Compound	Space group	System	Functional	Remark	Result
BaSrZn4	Imm2	-	PET-OMat-S (machine-learned potential)	doubtful: it relaxed to a cell whose proportions differ from the given one's by over 8%	lowest optical-branch frequency at the BZ center (negative for an imaginary mode) 36.14 1/cm
Ni-Cu-Ga-Al compound NiCuGaAl	F-43m	-	GAM	-	lowest optical-branch frequency at the BZ center (negative for an imaginary mode) 164.6 1/cm
V-Mo-Zn-W compound V$_{6}$Mo$_{3}$ZnW$_{2}$	Immm	-	DFT (PBEsol)	-	lowest optical-branch frequency at the BZ center (negative for an imaginary mode) 128.0 1/cm
cubic antiperovskite Ca$_{3}$GeO	-	at 2 gigapascals	DFT (PBEsol)	doubtful	lowest optical-branch frequency at the BZ center (negative for an imaginary mode) 111.9 1/cm
C$_{7}$Ge$_{5}$Ti$_{2}$	R3m	in the Ti$_{2}$Si$_{5}$C$_{7}$ lattice	PET-OMat-S+D3(BJ) (machine-learned potential)	-	lowest optical-branch frequency at the BZ center (negative for an imaginary mode) 38.07 1/cm
Ti-Al compound Ti$_{4}$Al$_{3}$	P6/mmm	-	r2SCAN meta-GGA	-	lowest optical-branch frequency at the BZ center (negative for an imaginary mode) 168.3 1/cm
FeRh3Al2	P4/mmm	+3% uniaxial strain along [100]	SevenNet-l3i5 (machine-learned potential)	-	lowest optical-branch frequency at the BZ center (negative for an imaginary mode) 84.66 1/cm
Zr-Zn-Ga compound ZrZnGa$_{2}$	P4/mmm	-	PET-OMat-S (machine-learned potential)	-	lowest optical-branch frequency at the BZ center (negative for an imaginary mode) 117.6 1/cm
Au-Ag compound Au$_{2}$Ag$_{3}$	C2/m	-	DFT-LDA	-	lowest optical-branch frequency at the BZ center (negative for an imaginary mode) 95.99 1/cm
Cd5ZnSe3Te3	P3m1	-	DFT (PBEsol)	-	lowest optical-branch frequency at the BZ center (negative for an imaginary mode) 19.19 1/cm; mean phonon thermal conductivity κ$_{ph}$ at a temperature of 300 K 3.537 W m⁻¹ K⁻¹; in-plane (⊥ c) lattice thermal conductivity at 300 K 3.800 W m⁻¹ K⁻¹; isotopically pure lattice thermal conductivity κ$_{pure}$ at 300 K, averaged over x, y and z 3.580 W m⁻¹ K⁻¹
Nb-Ru compound Nb$_{5}$Ru	Cmmm	-	HSE06 hybrid DFT	-	lowest optical-branch frequency at the BZ center (negative for an imaginary mode) 121.3 1/cm
NbAg4	I4/m	on the lattice of NbPd4	MACE-MPA-0 (machine-learned potential)	-	lowest optical-branch frequency at the BZ center (negative for an imaginary mode) 139.5 1/cm
RhCuAl2	P4/mmm	-	GAM	-	lowest optical-branch frequency at the BZ center (negative for an imaginary mode) 146.7 1/cm
Nb-Ni-Pt compound Nb$_{6}$NiPt	Pm-3	-	DFT (PBEsol)	-	lowest optical-branch frequency at the BZ center (negative for an imaginary mode) 93.61 1/cm
CsMg4P2As	P4/mmm	-	PET-MAD-S 1.6 (machine-learned potential)	-	lowest optical-branch frequency at the BZ center (negative for an imaginary mode) 38.79 1/cm; mean phonon thermal conductivity κ$_{ph}$ at a temperature of 300 K 2.672 W m⁻¹ K⁻¹; in-plane (⊥ c) lattice thermal conductivity at 300 K 3.659 W m⁻¹ K⁻¹; c-axis lattice thermal conductivity at 300 K 0.698 W m⁻¹ K⁻¹; isotopically pure lattice thermal conductivity κ$_{pure}$ at 300 K, averaged over x, y and z 2.728 W m⁻¹ K⁻¹
Ta-Mo compound TaMo$_{5}$	Cmmm	-	DFT (PBEsol)	-	lowest optical-branch frequency at the BZ center (negative for an imaginary mode) 132.2 1/cm
lanthanum scandium aluminum oxide (La$_{2}$ScAlO$_{6}$)	P-6m2	-	DFT (PBEsol)	-	lowest optical-branch frequency at the BZ center (negative for an imaginary mode) 56.51 1/cm; ε$_{∞}$ (isotropic average) 3.861; directionally averaged long-wavelength refractive index 1.965
fluorite-type PtSn$_{2}$	-	-	HSE06 hybrid DFT	-	lowest optical-branch frequency at the BZ center (negative for an imaginary mode) 132.7 1/cm
CsSbSTe	R3m	-	PBEsol0+SOC	-	lowest optical-branch frequency at the BZ center (negative for an imaginary mode) -25.63 1/cm
Al$_{4}$As$_{3}$Ga$_{2}$N$_{3}$	Cm	uniaxial ε_[100] = +1.6%, ε$_{⊥}$ = 0	PET-MAD-S 1.6 (machine-learned potential)	doubtful: this method may have relaxed the cell to another structure than the given one	lowest optical-branch frequency at the BZ center (negative for an imaginary mode) 44.27 1/cm
FrGaS2	C2/c	-	DFT (PBEsol)	-	lowest optical-branch frequency at the BZ center (negative for an imaginary mode) 26.75 1/cm; ε$_{∞}$ (isotropic average) 4.054; directionally averaged long-wavelength refractive index 2.014
ClHSTl$_{2}$	P4mm	-	DFT (PBEsol)	-	lowest optical-branch frequency at the BZ center (negative for an imaginary mode) -260.2 1/cm
CaH4O2BrCl	Cm	-	DFT (PBEsol)	-	lowest optical-branch frequency at the BZ center (negative for an imaginary mode) 37.65 1/cm; ε$_{∞}$ (isotropic average) 2.442; directionally averaged long-wavelength refractive index 1.563
copper lead chloride (Cu$_{2}$PbCl$_{6}$)	R3	-	r²SCAN+D3(BJ)	-	lowest optical-branch frequency at the BZ center (negative for an imaginary mode) 57.07 1/cm